Computed values

Si (space group Fd-3m), iron interstitial at the 90° Shockley partial, Burgers vector 1/6⟨112⟩, line along ⟨110⟩, glide plane (111), core structure: glide set, with the single-period reconstruction, one defect per 15.4 Å of line / r2SCAN (remark: this method missed its lab check; for the charge and state that HSE06 prefers; the clean core has a lower form, which was corrected for) / segregation energy to the dislocation with E_F at VBM + 0.08 eV, sign chosen so that positive means attraction 0.36 eV / segregation energy to the dislocation with E_F at VBM + 0.59 eV, sign chosen so that positive means attraction 0.43 eV
Cu (space group Fm-3m), Cu-site Co impurity at the edge dislocation (b = 1/2⟨110⟩), Burgers vector 1/2⟨110⟩, line along ⟨112⟩, glide plane (111), one defect per 8.7 Å of line / PBEsol (remark: the same calculation in r2SCAN missed its lab check; only the best place tried, as it's hardly bound or is repelled) / defect–dislocation interaction energy, with attraction counted as positive 0.00 eV
SiC (space group P63mc), C vacancy at the C core of the basal 30° Shockley partial, 4H polytype, Burgers vector 1/3⟨1-100⟩, line along ⟨11-20⟩, glide plane (0001), core structure: glide set, with its core atoms paired along the line, one defect per 12.3 Å of line / dielectric-dependent r2SCAN hybrid on r2SCAN geometries (remark: the same calculation in r2SCAN missed its lab check in Si) / E_b to the dislocation (E_b > 0 attractive), E_F at midgap, q_core = 0, q_bulk = +2 3.62 eV
Mo (space group Im-3m), W solute substituting for Mo at the 71° mixed dislocation with Burgers vector 1/2⟨111⟩, Burgers vector 1/2⟨111⟩, line along ⟨111⟩, glide plane (110), one defect per 8.1 Å of line / PBEsol (remark: the same calculation in r2SCAN missed its lab check in other metals; only the best place tried, as it's hardly bound or is repelled) / defect–dislocation interaction energy, with attraction counted as positive -0.01 eV
Ni (space group Fm-3m), Ni-site Mo impurity at the edge dislocation (b = 1/2⟨110⟩), Burgers vector 1/2⟨110⟩, line along ⟨112⟩, glide plane (111), one defect per 8.7 Å of line / RPBE (remark: the same calculation in r2SCAN missed its lab check) / defect–dislocation interaction energy, with attraction counted as positive 0.29 eV
W (space group Im-3m), Ru on W's site at the 1/2⟨111⟩ screw dislocation, Burgers vector 1/2⟨111⟩, line along ⟨111⟩, one defect per 8.2 Å of line / r2SCAN on PBEsol geometries (remark: this method missed its lab check) / defect–dislocation interaction energy, with attraction counted as positive 0.76 eV
Ir (space group Fm-3m), substitutional Ga on the Ir site at the 1/2⟨110⟩ 60° dislocation, Burgers vector 1/2⟨110⟩, line along ⟨110⟩, glide plane (111), one defect per 8.1 Å of line / r2SCAN on PBEsol geometries (remark: this method missed its lab check in other metals) / defect–dislocation interaction energy, with attraction counted as positive 0.57 eV
GaAs (space group F-43m), Te on As's site at the Ga core of the 30° Shockley partial, Burgers vector 1/6⟨112⟩, line along ⟨110⟩, glide plane (111), core structure: glide set, with its core atoms paired along the line, one defect per 16.0 Å of line / HSE06 on r2SCAN geometries (remark: the same calculation in r2SCAN missed its lab check in Si; includes the potential of a charged line, which depends on the cell) / segregation energy to the dislocation for charge state +1, sign chosen so that positive means attraction 0.42 eV
Rh (space group Fm-3m), substitutional Hf on the Rh site at the 1/2⟨110⟩ 60° dislocation, Burgers vector 1/2⟨110⟩, line along ⟨110⟩, glide plane (111), one defect per 8.0 Å of line / RPBE on PBEsol geometries (remark: the same calculation in r2SCAN missed its lab check in other metals) / defect–dislocation interaction energy, with attraction counted as positive 0.60 eV
GaN (space group P63mc), Sn_Ga at a c-type screw threading dislocation, Burgers vector [0001], line along [0001], lowest core structure found, one defect per 10.4 Å of line / r2SCAN (remark: this method missed its lab check in Si) / segregation energy to the dislocation for charge state +1, sign chosen so that positive means attraction 0.60 eV
Ge (space group Fd-3m), Ge-site C impurity at the 30-degree Shockley partial dislocation, Burgers vector 1/6⟨112⟩, line along ⟨110⟩, glide plane (111), core structure: glide set, with its core atoms paired along the line, one defect per 16.1 Å of line / r2SCAN (remark: this method missed its lab check in Si) / segregation energy to the dislocation with E_F at VBM + 0.09 eV, sign chosen so that positive means attraction 0.57 eV / segregation energy to the dislocation with E_F at VBM + 0.23 eV, sign chosen so that positive means attraction 0.57 eV
AlN (space group P63mc), Al vacancy at the threading screw (c-type) dislocation, Burgers vector [0001], line along [0001], lowest core structure found, one defect per 10.0 Å of line / r2SCAN (remark: this method missed its lab check in Si; the core shifts or is rebuilt, so it depends on the defects' spacing) / E_b to the dislocation (E_b > 0 attractive), E_F at midgap, q_core = +1, q_bulk = -2 5.78 eV / segregation energy to the dislocation for charge state +1, sign chosen so that positive means attraction 9.38 eV / segregation energy to the dislocation for charge state 0, sign chosen so that positive means attraction 7.04 eV / segregation energy to the dislocation for charge state -1, sign chosen so that positive means attraction 6.58 eV / segregation energy to the dislocation for charge state -2, sign chosen so that positive means attraction 4.75 eV / segregation energy to the dislocation for charge state -3, sign chosen so that positive means attraction 3.95 eV
InP (space group F-43m), In_P at the P core of the perfect 60° dislocation, Burgers vector 1/2⟨110⟩, line along ⟨110⟩, glide plane (111), core structure: glide set, with a 5/7 ring and a single period, one defect per 16.7 Å of line / r2SCAN (remark: this method missed its lab check in Si; includes the potential of a charged line, which depends on the cell) / segregation energy to the dislocation with E_F at VBM + 0.53 eV, sign chosen so that positive means attraction 2.88 eV / segregation energy to the dislocation with E_F at VBM + 0.89 eV, sign chosen so that positive means attraction 2.24 eV
Ru (space group P63/mmc), substitutional Ge solute on the Ru site at the core of a basal-slip ⟨a⟩ edge dislocation, Burgers vector 1/3⟨11-20⟩, line along ⟨1-100⟩, glide plane (0001), one defect per 9.3 Å of line / RPBE on PBEsol geometries (remark: the same calculation in r2SCAN missed its lab check in other metals) / defect–dislocation interaction energy, with attraction counted as positive 1.37 eV
Al (space group Fm-3m), substitutional P on the Al site at the 1/2⟨110⟩ 60° dislocation, Burgers vector 1/2⟨110⟩, line along ⟨110⟩, glide plane (111), one defect per 8.5 Å of line / RPBE on PBEsol geometries (remark: the same calculation in r2SCAN missed its lab check) / defect–dislocation interaction energy, with attraction counted as positive 0.34 eV
Co (space group P63/mmc), V replacing Co at the 1/3⟨11-20⟩(0001) edge dislocation, Burgers vector 1/3⟨11-20⟩, line along ⟨1-100⟩, glide plane (0001), one defect per 8.7 Å of line / r2SCAN on RPBE geometries (remark: this method missed its lab check in other metals; this method wrongly puts fcc cobalt below hcp) / defect–dislocation interaction energy, with attraction counted as positive 0.05 eV